Simulation summary

Task: estimate the PBE+D3(BJ) result for Zn substituting for Al in AlGaAs2 in P4/mmm, no. 123 (1 out of 8) (remark: doubtful: it includes the strain energy of another functional's geometry).
Answer: energy of substitution 0.59 eV

Q: What does SCAN give for B1 potassium fluoride (001) (slab thickness = 21.2 Å) (remark: doubtful: it includes the strain energy of another functional's geometry)?
A: The γ_surf is 0.24 J m-2.

Task: estimate the RPBE result for L12 Pt3Mn (111) (slab thickness = 11.3 Å).
Answer: density of states N(E) averaged over approximately EF ± 0.2 eV 0.893 states/eV per atom, spin polarisation near the Fermi level 6.88 % and largest local magnetic moment (spin contribution) 4.013 Bohr magnetons

Q: What does PET-OMat-S (machine-learned potential) give for CdZnS2 in R3m, no. 160?
A: The formation enthalpy is -0.70 eV per atom.

Task: estimate the PBE result for LaYSb2 (11-20) in R-3m, no. 166 (slab thickness = 9.0 Å) (remark: doubtful).
Answer: density of states N(E) averaged over approximately EF ± 0.2 eV 0.240 states/eV per atom

Q: What does LDA give for Fe substituting for Mo in 3R-molybdenum ditelluride in R3m, no. 160 (14.3% Fe substitution) (remark: doubtful: the moment doesn't fit the electron count, so bands are partly filled on this k-mesh)?
A: The total spin moment per cell is 1.803 Bohr magnetons and the largest local magnetic moment (spin contribution) is 1.546 Bohr magnetons.

Q: What does PBE give for Li substituting for Mg (next to 4 In and 8 Mg) in Mg6AgIn in P4/mmm (1 in 24)?
A: The density of states N(E) averaged over approximately EF ± 0.4 eV is 0.402 states/eV per atom.

Task: estimate the LDA result for Ga substituting for Co (6-fold site) in nonacobalt octasulfide in Fm-3m, no. 225 (1 out of 18) (remark: doubtful: it includes the strain energy of another functional's geometry).
Answer: energy of substitution 2.16 eV